Simulation summary

With a fit to the RPA's screening (on r²SCAN's bands), we obtain for Cl (elemental chlorine) [Cmce, #64] an inverse screening length of 1.23 Å⁻¹.